First-principles data

Q: What does r2SCAN+rVV10 give for a C atom (in C16H36MgN4; bonded to 3 H and C; C-C 1.52 Å; one of 8 alike) of reacted bis(N,N'-diisopropylacetamidinato)magnesium (turned into C16H36MgN4 (with H2 from the slab, on O)) on (101) surface of α-cristobalite SiO2 with a single-silanol density of 4.9 nm⁻² (θ = 0.61 nm⁻²) (remark: other products may be lower)?
A: The bond length C-H is 1.09 Å and the height above the adsorbate-free surface's top heavy atom is 1.4 Å.